With hybrid DFT (HSE06), we obtain for an yttrium atom occupying a germanium lattice site complexed with a fluorine atom occupying an oxygen lattice site in α-quartz germanium dioxide (charge -1, spin 1/2, about C1 symmetry, nucleus: O with 1 Ge at 1.69 Å and 1 Y at 2.09 Å, 3.38 Å from the atom with the most spin) (remark: this charge is never the stable one) a principal ¹⁷O hyperfine value (smallest in size) of -14.8 MHz, a principal ¹⁷O hyperfine value (middle in size) of -15.3 MHz, a principal ¹⁷O hyperfine value (largest in size) of -18.8 MHz and a core-polarization part of the isotropic ¹⁷O hyperfine coupling of 0.62 MHz.

Calculations on a bilayer of GaSe-type GaInS2 (S-In-Ga-S from the bottom) on PtSe2 sliding from AbC AccA to AbC BaaB stacking (bottom-up stacking notation, uppercase anions, strained into a commensurate 1×1 cell) with DFT-LDA (remark: not checked against measurements) yield a peak interlayer shear stress (out of AbC AccA stacking) of 466 MPa.

With DFT (r2SCAN), we obtain for Pd on Ti's site in amorphous Ti47N33O20 (mean over sites) (remark: a learned potential made the glass) a Bader charge of Pd of -0.12 e, a Bader volume of Pd of 16.5 Å³, a magnetic moment of Pd of 0 μB and a distance from Pd to its nearest atom of 2.08 Å.

With r2SCAN molecular dynamics, we obtain for one impact of a neutral 50 eV Ar atom on Si(111), with one CH3 on each top Si atom (incident along the normal, aimed at a point 0.1 Å from the highest Si atom, on a line that passes 0.96 Å from H 2.3 Å above the top and 0.99 Å from H 2.3 Å above the top, slab at 0 K, at the moment of the greatest force on the projectile) (remark: one trajectory, not a mean) a force on the projectile of 28.6 eV/Å, a distance from the projectile to the nearest C atom of 1.52 Å, a depth of the projectile (below the host's highest atom, negative above it) of -3.26 Å and a kinetic energy of the projectile of 32.10 eV.

Calculations on initially unpassivated copper (100) surface with sulfur adsorbed to an areal density of 15.8 atoms/nm² (A = 1.01 nm² per surface cell) with r2SCAN+rVV10 (remark: a rebuilt layer, which a real surface needn't reach) yield a mean Bader charge (added S bonded to 6 Cu, with at least one of those over 0.6 Å above it) of -0.79 e and a mean S-Cu bond length (added S bonded to 6 Cu, with at least one of those over 0.6 Å above it) of 2.319 Å.

Calculations on a Zn atom (in C2H5Zn; bonded to C, and to 2 O of the surface) of the adsorbed product of the step O-H* + ZnEt2 → O-ZnEt* + C2H6 on Y<sub>2</sub>O<sub>3</sub>(111) (bixbyite, hydroxylated, bridging OH: 3.1 nm⁻²) (θ = 0.52 nm⁻²) with PBEsol ΔSCF on r2SCAN+rVV10 geometries (remark: its lab check passed, but had no case like this; its calibration, in a metal, may not carry over; the product may have lower forms) yield a core-level Zn 2p3/2 binding energy (from the vacuum level of the adsorbate-free surface, calibrated to one measured line) of 1025.88 eV.

Calculations on a germanium atom occupying an aluminum lattice site complexed with a germanium atom occupying an aluminum lattice site in alpha-alumina (charge -1, spin 1/2, about C1 symmetry, nucleus: O with 2 Al at 1.80 to 1.92 Å and 2 Ge at 1.90 to 2.15 Å, 1.9 Å from the atom with the most spin) with r2SCAN on HSE06 geometries (remark: this charge is never the stable one; in a test radical the isotropic part was over 25% off the all-electron value) yield an isotropic ¹⁷O hyperfine coupling a of -31.4 MHz and an axial ¹⁷O hyperfine coupling b (A∥ = a + 2b) of -10.1 MHz.

Calculations on the band of the bend of OH bonded to Si (the lower in wavenumber of 2 such; 2 modes per cell) at the reacting site after the step O-H* + SiMe3(OEt) → O-SiMe2(OEt)* + CH4 on amorphous SiO2 with 4.1 OH per nm² (1.5 nm² cell) with rev-vdW-DF2 (remark: such values missed their lab check in r2SCAN+rVV10; one small patch, and a learned potential made the glass; the product may have lower forms) yield a harmonic wavenumber (intensity-weighted mean) of 1063 cm-1.

With r2SCAN-D4/SMD//B3LYP-D4, we obtain for the H<sub>3</sub>PO<sub>4</sub>-mediated hydrolysis of the Si–Br bond on halogen-etched silicon in aqueous media (cluster model: Si(SiH<sub>3</sub>)<sub>3</sub>–Br) (associative attack at 1 molar etchant, with 3 more water molecules included explicitly) (remark: this method missed its lab check; the change with temperature is unreliable; another of the molecules may react from a side branch more easily; rough, as its top isn't a saddle) a log10 of the Eyring rate per bond in s⁻¹ (80 °C, 1 mol/L of etchant) of 5.8 and a log10 of the Eyring rate per bond in s⁻¹ (160 °C, 1 mol/L of etchant) of 5.3.

Calculations on a lutetium atom occupying a hafnium lattice site in monoclinic hafnium oxide (charge 0, spin 1/2, about C1 symmetry, nucleus: Hf with 7 O at 2.04 to 2.20 Å, 2.11 Å from the atom with the most spin) with hybrid DFT (HSE06) (remark: a lower, rearranged state exists) yield a net spin on the atom (in its Voronoi cell) of -0.015 electrons, a net s spin on the atom (in its PAW sphere) of -0.001 electrons, a net p spin on the atom (in its PAW sphere) of -0.001 electrons and a net d spin on the atom (in its PAW sphere) of -0.016 electrons.

With hybrid DFT (HSE06), we obtain for a silver atom occupying an aluminum lattice site in ordered Sc<sub>0.125</sub>Al<sub>0.875</sub>N [Cm] (atomically ordered alloy, substitution at the 2a Wyckoff site, 4 neighbouring N atoms, average site–N distance 1.91 Å) (remark: a charge may not be stable; the carriers may be the host's own) a highest stable charge of 4 e.

With optB88-vdW//rev-vdW-DF2, we obtain for HCOOH* dissociation into HCO* and OH* on Ir(211) with 1.8 preadsorbed CH<sub>2</sub>CHCH<sub>2</sub> per nm² (lateral cell area: 1.09 nm²) (remark: not checked against measurements) a reaction energy (each species adsorbed separately) of -0.76 eV.